- monoclinic ZrO₂ [P2₁/c], (Y_Zr–Cl_O) defect complex, charge +1, spin 1/2, on the O site with 3 Zr at a mean 2.09 Å, about C1 symmetry, nucleus: Cl with 2 O at 2.37 to 2.70 Å, 3 Zr at 2.47 to 3.03 Å and 1 Y at 2.74 Å, part of the defect, 2.37 Å from the atom with the most spin: DD-PBE0 on HSE06 geometries (remark: this charge is never the stable one; the sign means little, as η is near 1) quadrupole coupling eQVzz/h of ³⁵Cl -19.7 MHz
- h-BN-like Al₀.₆₇Sc₀.₃₃N with 16.7% Y substitution on the cation sublattice, layers constrained to be planar, epitaxially strained to the (0001) plane of the wurtzite phase at 0% biaxial strain, single Al₂₄Sc₁₆Y₈N₄₈ SQS: DFT (PBEsol) (remark: not checked against measurements) lattice constant a 3.413 Å, lattice constant c 4.595 Å
- Mo-substituted α-Ga₂O₃ (R-3c, 1.56% Mo on the Ga site, 6.5×10²⁰ cm⁻³), non-SOC calculation, ordered array of neutral impurities, host at its undoped r2SCAN lattice constants: TASK on r²SCAN geometries (remark: not checked against measurements) computed band gap of the undoped host 4.573 eV
- wurtzite BeO [P6₃mc], F_O, spin magnetic moments of 1 and 0 μB in charge states -2 and -3, respectively, metastable in charge state -3: DFT (r2SCAN) (remark: one charge is never the lowest (negative U); such barriers missed their lab check, and real ones can be far lower) classical capture barrier from the configuration-coordinate curves (electron capture at charge -2) 0.37 eV, Marcus capture barrier (electron capture at charge -2) 0.30 eV
- hydroxylated cubic bixbyite In₂O₃(111) with 3.4 bridging OH groups per nm², reaction O-InMe2* + O3 → O-InMe(OOOMe)* (oxidant's insertion; following O-H* + InMe3 → O-InMe2* + CH4; the grafted In is bonded to one O and one OH of the surface), lateral cell area of 1.78 nm²: r²SCAN+rVV10 length of the new In-O bond in the product 2.13 Å, length of the new C-O bond in the product 1.43 Å
- alpha-cristobalite SiO₂ (101) surface carrying 4.9 × 10¹⁴ single silanols/cm², band of the Si-O stretch of OH bonded to Si (mixed with the motion of the slab's own bonds; the higher in wavenumber of 2 such; 2 modes per cell) at the reacting site before the step O-HfCl3* + HCOOH → O-HfCl2(O2CH)* + HCl (earlier: HfCl4 binds at O-H and loses Cl as HCl), A_cell = 1.6 nm²: r²SCAN+rVV10 (remark: such values missed their lab check in r2SCAN+rVV10) harmonic wavenumber of the band's lowest mode 967 cm-1, harmonic wavenumber of the band's highest mode 988 cm-1, harmonic wavenumber (as seen by a field normal to the surface) 973 cm-1, harmonic wavenumber (as seen by a field parallel to the surface) 984 cm-1
- vacancy on the Ga site near the interface of Al₂O₃ and As-terminated In₀.₅Ga₀.₅As (001), In₀.₅Ga₀.₅As side of interface 2, 5.4 Å in, lower (001) face of In₀.₅Ga₀.₅As with As termination against Al₂O₃, 4 As first neighbours: hybrid DFT (HSE06) (remark: one site in one model; the defect moves or rebonds away from this site; includes a wider rearrangement of the stack; not converged with the cell's size; this method missed its lab check) transition level above valence band of In0.5Ga0.5As (+1/-1) 0.48 eV, transition level below conduction band of In0.5Ga0.5As (+1/-1) 0.04 eV, transition level above valence band of amorphous Al2O3 (+1/-1) 4.07 eV, transition level below conduction band of amorphous Al2O3 (+1/-1) 1.37 eV
- Cu2O [Pn-3m], Zn on Cu's site next to Zn on Cu's site, in its lowest form at each charge: DD-r²SCAN (remark: the supercell may bias an open shell's anisotropy; not checked against measurements) lowest principal value of the elastic dipole (positive if it expands the crystal) (charge +1, Fermi level at the valence band top) 2.8 eV, middle principal value of the elastic dipole (positive if it expands the crystal) (charge +1, Fermi level at the valence band top) 3.4 eV, highest principal value of the elastic dipole (positive if it expands the crystal) (charge +1, Fermi level at the valence band top) 4.6 eV
- c-BN, (V_B–S_N) defect complex, charge +1, spin 1/2, about Cs symmetry, nucleus: S with 3 B at 1.88 to 1.89 Å, part of the defect, 2.37 Å from the atom with the most spin: hybrid DFT (HSE06) (remark: may be spin-contaminated; the isotropic part lacks core polarization) isotropic ³³S hyperfine coupling a 61.2 MHz, axial ³³S hyperfine coupling b (A∥ = a + 2b) 10.3 MHz
- wurtzite GaN, (Zn_Ga–Be_Ga) defect complex, N↑ − N↓ equivalent to 0 μB at q = 0 and 1 μB at q = -1: HISS (remark: one charge is never the lowest (negative U); this method missed its lab check) transition level above valence band (0/-1) 0.70 eV, transition level below conduction band (0/-1) 3.36 eV
- ζ-Nb₂O₅, Taᵢ: DD-RSH-CAM (remark: a lower state may be missing; spin-orbit coupling matters here, and is left out; less sure for a partly filled d or f shell; an unsure finite-size correction; the guest may have taken a host atom's site; this method missed its lab check) transition level below conduction band (+5/+3) 0.78 eV
- Si(110) with a monolayer of H (one on each outermost Si atom), etch step (*Si)(*SiH)2Si(OCH3) + HF(g) → (*Si)(*SiH)SiF(OCH3) + *SiH2 (HF breaking the Si-Si chain bond), 1.25 nm² slab model: rev-vdW-DF2//r²SCAN+rVV10 (remark: not checked against measurements) adsorption energy before reaction (negative if bound) -0.32 eV, reaction energy (from the separated reactants to the product) -0.15 eV
- bare monoclinic HfO2(001), C atom (in C2H5; bonded to 3 H and C) of reacted AlEt3 (split into C4H10Al (on Hf and O) and C2H5 (on Hf)), coverage 0.95 per nm²: r²SCAN ΔSCF on r²SCAN+rVV10 geometries (remark: not checked against measurements; the surface is metastable, as it has a lower form; other products may be lower) core-level C 1s binding-energy shift (relative to C bonded to 3 H and C in gaseous AlEt3) -0.75 eV, initial-state part of the C 1s shift (relative to C bonded to 3 H and C in gaseous AlEt3) 0.64 eV, final-state (screening) part of the C 1s shift (relative to C bonded to 3 H and C in gaseous AlEt3) -1.39 eV
- B1 MgO, (Ga_Mg–Ga_Mg) defect complex, charge +1, spin 1/2, about C2v symmetry, nucleus: Mg with 6 O at 2.05 to 2.13 Å, 4.32 Å from the atom with the most spin, mean of 2 alike: PBEsol on HSE06 geometries (remark: this charge is never the stable one) quadrupole coupling eQVzz/h of ²⁵Mg -2.45 MHz, net spin on the atom (in its Voronoi cell) 0.009 electrons
- IrAl [Pm-3m], vacancy-mediated silicon diffusion, occupying the Al lattice site, associated with a missing Al atom: optB86b-vdW on r²SCAN geometries (remark: not checked against measurements) solute-vacancy binding energy (positive if they attract) 0.29 eV
- a Si dangling bond (backed by three O) near the interface of SiO2 on Si(110), 4.3 Å into the amorphous SiO2 from interface 2, total charge 0, reaction: Si• + H2O → Si-OH + H: LC-ωPBE (remark: one path at one site in one model; an end point may not be fully relaxed; the path dips below its start; not checked against measurements) energy of the initial state relative to the neutral dangling bond alone and H2O in the gas 0.10 eV
- gaseous TaCl2(OiPr)2, name: dichlorodiisopropoxotantalum: ωB97M-V//ωB97X-D3(BJ) (remark: not checked against measurements) adiabatic electron affinity 1.31 eV
- C-doped BP (F-43m, 6.25% of P sites substituted, 2.7×10²¹ cm⁻³), non-SOC calculation, ordered array of neutral impurities, host at its undoped r2SCAN lattice constants: HSE06 on r²SCAN geometries (remark: not checked against measurements) Fermi level below the valence band edge 0.575 eV, Fermi level below the conduction band edge 2.464 eV
- surface reaction AlH(CH₃)₂(a) → Al(CH₃)₂(a) + H(a) on the Al termination of θ-CuAl₂(001) in the presence of preadsorbed I (6.8 atoms per nm²), lateral cell area: 1.46 nm²: rev-vdW-DF2 (remark: this method missed its lab check on clean surfaces' barriers; the surface itself rearranges; an adsorbed state may be short-lived; the layer rearranges into a higher form than its reference, and a lower one may exist) activation barrier from the adsorbed reactant 0.73 eV
- amorphous 3:2:1 indium-gallium-zinc oxide, O atom (neighbours Zn at 2.08 Å (which has 4 O), In at 2.15 Å (6 O), In at 2.18 Å (6 O), In at 2.23 Å (6 O); 2.7 Å from the defect) at an O vacancy (charge +2; the missing O was bonded to 1 Ga and 3 Zn; nearest metals Zn at 2.4 Å, Zn at 2.5 Å, Zn at 2.6 Å, Ga at 2.7 Å and In at 3.1 Å), broadening of 1 eV, energy axis shifted so the ZnO peak matches experiment: LAK with a full core hole on r²SCAN geometries (remark: such values missed their lab check; a learned potential made the glass) onset of the O K-edge absorption (where the cross-section reaches 0.25 Mb) 531.47 eV, centroid of the O K-edge absorption (over 528 to 548 eV) 538.11 eV, peak energy of the O K-edge absorption (1st of 3 peaks) 532.9 eV, peak energy of the O K-edge absorption (2nd of 3 peaks) 537.4 eV, peak energy of the O K-edge absorption (3rd of 3 peaks) 540.4 eV
- O vacancy with added NH near the interface of HfO2/SiO2 on Si(001) (model 2), depth 0.0 Å in the Si, upper (001) face against SiO₂, interface 1: hybrid DFT (HSE06) (remark: one site in one model; one charge is only metastable; the passivant doesn't stay bonded at the defect; this method missed its lab check) transition level above valence band of Si (+1/0) -1.71 eV, transition level above valence band of Si (0/-1) 2.86 eV, transition level above valence band of Si (0/-2) 2.07 eV, transition level above valence band of Si (-1/-2) 1.28 eV
- amorphous In-Ga-Zn oxide (In:Ga:Zn = 2:3:1), In atom (neighbours O at 2.12, 2.15, 2.15 and 2.30 Å; H at 1.82 Å; nearest metal Zn at 3.04 Å; 1.82 Å from the defect) at interstitial H (charge -1; as H on metal; nearest metals In at 1.8 Å, Ga at 1.9 Å, In at 2.5 Å, Zn at 2.6 Å and In at 3.2 Å): DFT (r2SCAN) (remark: such values missed their lab check, which had only other elements; a learned potential made the glass; usually not the lowest form at this charge) quadrupole coupling C_Q of ¹¹⁵In 262 MHz, field-gradient asymmetry η 0.38
- F/Au(111) with 4.6 F atoms nm⁻² adsorbed on the originally clean surface, removal of one surface atom as AuF(g), A = 0.87 nm² per surface cell: rev-vdW-DF2//r²SCAN+rVV10 (remark: not checked against measurements; an upper bound) removal energy (at the easiest site found, with any ligands taken from the surface) 3.21 eV
- freestanding Hf₀.₅Zr₀.₅O₂ membrane with (100) faces and 6 cation layers, derived from the polar oIII polymorph (Pca2_1), polar axis c, Hf and Zr in alternate planes, 1×2 cell, bare, doped with 1 N for O and 1 F for O per 51 Å² cell, dopants in the outermost cation layer at the face with the lower vacuum level before doping: one-shot HSE06 on r²SCAN+rVV10 orbitals and geometries (remark: not checked against measurements; the doped film is only metastable; the k-mesh can miss a band edge) ionisation energy (face with the higher vacuum level before doping) 8.35 eV, ionisation energy (face with the lower vacuum level before doping) 7.77 eV, electron affinity (face with the higher vacuum level before doping) 3.28 eV, electron affinity (face with the lower vacuum level before doping) 2.71 eV, computed band gap (counting any surface states) 5.06 eV
- reaction Ir(Me-amd)(CO)2* → Ir(Me-amd)(CO)* + CO* on Ir(111) precovered with 7.4 Si per nm², 1.61 nm² cell, Me-amd: N,N'-dimethylacetamidinate: rev-vdW-DF2 (remark: this method missed its lab check on clean surfaces' barriers; the barrier may be far too high, as the path may not begin at the reactant's lowest pose) energy of the transition state relative to the gas-phase reactant -1.21 eV
- ZB GaAs, (V_As–Se_As) defect complex, lowest-energy structure on the migration pathway: DFT (r2SCAN) (remark: the pair may not be bound; a rival form or path lies close; this method missed its lab check) lowest principal value of the elastic dipole (positive if it expands the crystal) (charge +2, Fermi level at the valence band top) -7.1 eV, middle principal value of the elastic dipole (positive if it expands the crystal) (charge +2, Fermi level at the valence band top) 1.7 eV, highest principal value of the elastic dipole (positive if it expands the crystal) (charge +2, Fermi level at the valence band top) 3.5 eV
- theta-Al2O3 [C2/m], vacancy of O next to interstitial H, charge 0, spin 1/2, on the O site with 3 Al at a mean 1.79 Å, about Cs symmetry, nucleus: Al with 6 O at 1.85 to 2.00 Å, 3.25 Å from the atom with the most spin, mean of 2 alike: PBEsol on HSE06 geometries (remark: this charge is never the stable one) quadrupole coupling eQVzz/h of ²⁷Al 2.81 MHz, net spin on the atom (in its Voronoi cell) 0.005 electrons
- Si at the Σ5 (310)[001] symmetric tilt grain boundary in bcc W, interstitial, 1.26 solute atoms per nm²: r²SCAN + Landauer transport (remark: this method missed its lab check on pure metals' clean boundaries; may not be converged) specific resistance added to the clean boundary's 0 fΩ m², specific resistance 1.14 fΩ m², mean electron reflection probability 49.7 %, Landauer conductance per area 0.4376 ×10¹⁵ S/m²
- interstitial O near the interface of SiO2 on the polar faces of 4H-SiC (model 3), 2.8 Å into the amorphous SiO2 from interface 1, the Si face, (0001), of 4H-SiC against SiO2, bonded to 2 Si at charge 0, bonded to 2 Si at charge -2: DFT (r2SCAN) (remark: one site in one model; the defect moves or rebonds away from this site; the same calculation in HSE06 missed its lab check) transition level above valence band of 4H-SiC (0/-1) 0.83 eV
- CaTiO₃ in the perovskite structure with 6 Ba and 6 Zr substituting for Ca and Ti, respectively, per 8 f.u., SG P1, 1 SQS cell, unstressed: DD-PBE0 on r²SCAN+rVV10 geometries (remark: not checked against measurements) computed band gap 4.75 eV
- substrate-free ZrO₂ film 6 cation layers thick, cut parallel to the (-111) plane of the monoclinic P21/c crystal, 2×1 cell with bare faces: 1 Si substituted for Zr, 89 Å² cell, dopants in the central layers: r²SCAN+rVV10 (remark: not checked against measurements) mean change on doping in the bond vectors of cation layer 1 (counted from the surface, mean of both faces) 0.06 Å, mean change on doping in the bond vectors of cation layer 2 (counted from the surface, mean of both faces) 0.08 Å, mean change on doping in the bond vectors of cation layer 3 (counted from the surface, mean of both faces) 0.16 Å
- H out-diffusion at the stepped Rh(211) surface, 9.9 H/nm² adlayer (7 per cell), initial state: weakest-bound atom at its most stable site up to 2.15 Å deep, final state: at its most stable surface site, others adsorbed throughout: rev-vdW-DF2 (remark: not checked against measurements; the saddle leads to a state with another adatom moved) overall barrier (without zero-point energy) 0.18 eV, zero-point correction to the barrier 0.06 eV, rate prefactor (300 °C) 7.1e+12 s⁻¹